First-principles data

A neutral Ba vacancy in Ba2Ir3O9 [I23] (Ba-rich) was studied in r2SCAN meta-GGA, where its energy of formation equals 7.25 eV.
Within r2SCAN meta-GGA, the (100) surface of Sc₅CP₂ [Pbam] (top layer Sc, then Sc and P) is found to have a work function of 3.32 eV.